Calculated properties

monoclinic HfO₂ (space group P2₁/c, no. 14), substitutional Ni on the Hf site (Ni_Hf), charge +2, spin 1, about C1 symmetry, nucleus: O with 1 Ni at 2.01 Å and 3 Hf at 2.19 to 2.58 Å, 2.96 Å from the atom with the most spin by HSE06 (remark: a lower, rearranged state exists) → isotropic hyperfine parameter a for ¹⁷O -7.88 MHz, anisotropic part b of the ¹⁷O hyperfine interaction (A∥ = a_iso + 2b) -6.29 MHz, ¹⁷O quadrupole coupling constant -5.51 MHz, EFG asymmetry parameter η 0.45, spin-up minus spin-down electron count in the atom's Voronoi cell 0.085 electrons, s contribution to the site's PAW-sphere spin magnetisation 0.003 electrons